- orthorhombic Mn2Rh [No. 63]: r²SCAN largest local moment 3.78 Bohr magnetons, saturation magnetization 0.00 T, magnitude of the spin polarization at the Fermi level 0.00 %, energy advantage of parallel spin alignment over the best alternative arrangement -288 meV per magnetic atom
- SrV10O15 [Cmce]: r²SCAN+U (remark: the magnetic order is undecided) largest local moment 1.73 Bohr magnetons, saturation magnetization 0.00 T, energy advantage of parallel spin alignment over the best alternative arrangement -58 meV per magnetic atom
- Zr4AlN2 [P63/mmc]: r²SCAN (remark: the magnetic order is undecided) largest local moment 0.07 Bohr magnetons, magnitude of the spin polarization at the Fermi level 30 %
- vanadium dioxide(B): r²SCANh (remark: the magnetic order is undecided) largest local moment 0.86 Bohr magnetons, saturation magnetization 0.35 T